Calculated properties

zircon-type hafnium(IV) silicate, titanium substitutional on hafnium paired with a nitrogen substitutional on oxygen, charge 0, spin 1/2, about Cs symmetry, nucleus: O with 1 Si at 1.62 Å and 2 Hf at 2.11 to 2.26 Å, 2.84 Å from the atom with the most spin, mean of 2 alike
functional: PBEsol on HSE06 geometries
remark: the sign means little, as η is near 1
quadrupole coupling eQVzz/h of ¹⁷O: -2.42 MHz